DFT results

Ru6Co6Cu3Ni (Fmm2, orthorhombic); DFT (PBEsol); net spin moment: 0.59 μB/atom
MgB2F8 (C2/m, monoclinic), V_F^{0} (site 1 of 3), periodic cell with 33 atoms; r2SCAN+D3(BJ); M_tot per cell: 1 μB; maximum local spin moment: 0.144 μB
PbN3Cl (P21/m, monoclinic), S_Cl, 1 in every 6 substituted; hybrid DFT (HSE06); computed largest spacing between adjacent energy levels near the Fermi level: 3.143 eV; computed HOMO-LUMO energy gap ΔE_HL: 0.059 eV; maximum local spin moment: 0.464 μB
ScHfP2 (I41/amd), (110) surface, 3.7 Å film; r2SCAN+SOC; work function Φ: 3.66 eV
TaVGe (P4/nmm, tetragonal); PET-OMat-S (machine-learned potential); elastic constant C44: 81.38 GPa; Hill-averaged Poisson ratio: 0.386
ZrBi (P4/nmm); DFT (r2SCAN); density of states within about 0.4 eV of the Fermi energy: 0.535 states/eV per atom
Al2AsSb (Pm), neutral Al vacancy (site 3 of 6), 24-atom cell, from the pure elements; mBEEF (remark: doubtful); formation enthalpy: 3.12 eV
BaCoTaO5(010) slab (C2/c, monoclinic), 9.5 Å thick; DFT (r2SCAN); ionization potential: 5.42 eV
Ca2TeCl2 (P-3m1), Br substituting for Te, 1 in 6; DFT (r2SCAN) (remark: doubtful); M_tot per cell: 1 μB
TiNiGe, (110)-oriented film, slab thickness of about 8 Å, surface indexed in the ordered cell; optB86b-vdW; electron affinity: 4.22 eV
Zr2NiIr3 (R-3m, rhombohedral); mBEEF; formation energy from the elements: -0.77 eV/atom
ordered AlTa0.5Nb0.5O4 (C2, monoclinic), V_Al^{0} (site 1 of 2), periodic cell with 24 atoms; SOGGA; M_tot per cell: 2.97 μB; maximum local spin moment: 0.447 μB